Cu2InAlO4 (space group C2/m), (010) surface, 6.2 Å film
functional: DFT-PBE
electron affinity: 4.37 eV

Sb₂Ge₃O₉, Al atom occupying a Ge lattice site in a sheet, 1 of 6 replaced
functional: HSE06@PBE
theoretical widest gap near the Fermi level: 4.423 eV
theoretical gap between filled and empty levels: 1.057 eV
net spin moment of the cell: 0.999 μB
largest spin moment on one atom: 0.156 μB